First-principles data

Calculations on the tetragonal AuNb₈ (101) surface (I4/mmm, No. 139) (slab thickness = 6.4 Å) with HSE06 hybrid DFT yield a work function φ of 3.7 eV.
With MS0, we obtain for the tetragonal Sc₄CSn₂ (001) surface (I4/mmm, No. 139) (slab thickness = 22.2 Å) a work function φ of 3.5 eV.
Calculations on a (100) film of BaPdGe3 (about 9 Å thick) with HSEsol yield a work function φ of 3.8 eV.
Calculations on the hexagonal SnNiY (101̄0) surface (P6̄2m, No. 189) (slab thickness = 18.7 Å) with HSE06 hybrid DFT yield a work function φ of 3.2 eV.